{"compound": "TaNb2N3", "space_group": "P-3m1", "system": "substitutional Zr impurity at the Nb site (ZrNb) (site 1 of 2), 1 in 16", "method": "DFT-r2SCAN", "a [Å]": 2.971, "c [Å]": 16.77, "mean distance between the dopant and its 6 nearest neighbours [Å]": 2.256, "atomic volume change ΔΩ/Ω_0 [%]": 0.454}
{"compound": "La4Bi2AsN2", "space_group": "C2/m", "system": "substitutional In impurity at the Bi site (InBi), 1 in 6", "method": "HISS", "electronic DOS in a window of about ±0.4 eV centered on the Fermi energy [states/eV per atom]": 0.151}